(110)-oriented ScTa4Fe5 surface (space group P4/mmm), 8.6 Å film by r2SCAN (remark: doubtful) → work function φ 4.54 eV